First-principles data

compound; symmetry; functional; bulk modulus [GPa]
Y2ZnNiB2N2; P-4m2, tetragonal; MACE-MPA-0 (machine-learned potential); 166
HfTa2W3; Cmm2, orthorhombic; GGA-PBEsol; 227
TiNb3Ru; R3m, rhombohedral; PET-OMat-S (machine-learned potential); 178
ZrPd6Sb; P4/mmm, tetragonal; GGA-PBEsol; 184